Computed values

formula  space group  system  experimental value  method  remark  result
Cd2HgS2Se (11-20)  P3m1, No. 156  8.4 Å film  -  MACE-MPA-0 (machine-learned potential)  -  surface formation energy 0.22 J m-2
InCu3O2  R-3m  (0001) surface, 13.0 Å film  -  DFT-PBEsol  -  calculated minimum direct energy gap 0.284 eV
α-V2O5  Pmmn  (010) surface, 5.8 Å film  V2O5 (Pmmn): electron affinity = 6.46 eV  DFT-PBE  -  electron affinity (EA) 5.00 eV
TiGeSi  C2/c  (001) surface, 10.9 Å film  -  DFT (LDA)  -  vacuum work function 4.00 eV
Ga2InN3  P63mc, No. 186  neutral vacant nitrogen site (VN) (next to 3 Ga and 1 In), 36-atom cell  -  DFT-PBE  doubtful: the moment doesn't fit the electron count, so bands are partly filled on this k-mesh  total magnetic moment per cell 0.875 μ_B; maximum spin magnetic moment on a single atom 0.088 μ_B
ordered Ga1.5Al0.5O3  R3, No. 146  -  -  DFT (LDA)  -  cell volume per atom 9.2 Å³/atom
gold(III) oxide (0 1 0)  Fdd2, No. 43  9.6 Å film  -  DFT-r2SCAN  -  E_vac − E_VBM 6.72 eV
anatase-type tin dioxide  I41/amd, No. 141  tin-site titanium (TiSn), 1 in 10  -  PET-OMAD-S+D3(BJ) (machine-learned potential)  -  energy of substitution -3.82 eV
ferroelectric lithium tantalate  -  -  a = 5.153, c = 13.755 Å (rhombohedral)  DFT-r2SCAN  -  a-axis length 5.138 Å; lattice constant c 13.81 Å
AlAs3In2  P3m1, No. 156  neutral vacant aluminum site (VAl) (site 1 of 2), 48-atom cell  -  DFT-PBE  doubtful  total magnetic moment per cell 0.998 μ_B
MoO8V2  Cm, No. 8  atomically thin sheet, 2 layers  -  B3LYP  -  calculated energy band gap 2.20 eV
Ge6Si5Sn  P3m1, No. 156  tin-site indium (InSn), 1 in 4  -  DFT-r2SCAN  -  energy of substitution -0.11 eV
ordered Mg0.5Zn0.5O (10-10)  R-3m, No. 166  5.3 Å film  -  MACE-MPA-0 (machine-learned potential)  -  surface formation energy 1.47 J m-2
As2Ga5PSb2 (11-20)  R3m, No. 160  6.2 Å film  -  DFT-r2SCAN  -  electron affinity (EA) 4.69 eV
Cu2LaSi2 (1 0 0)  I4/mmm, No. 139  8.2 Å film  -  DFT-r2SCAN  -  vacuum work function 3.89 eV
HfSn2GeO8  Immm  -  -  DFT-PBE  doubtful: it includes the strain energy of another functional's geometry  ΔE_f -2.06 eV/atom